Simulation summary

Sn₂AuNi₃ (P6/mmm, hexagonal), P6/mmm-ordered, unlike-pair fraction 33% | DFT-HSE06 (remark: doubtful: it includes the strain energy of another functional's geometry) | ΔE relative to the P6/mmm ordered structure (67% unlike pairs) -28.08 meV/atom